Calculated properties

| formula | symmetry | system | theory | cleavage energy [J/m2] |
|---|---|---|---|---|
| monoclinic Ga4SeS3 | Cm, #8 | 2D sheet, 1-layer | PBE+D3(BJ) | 0.29 |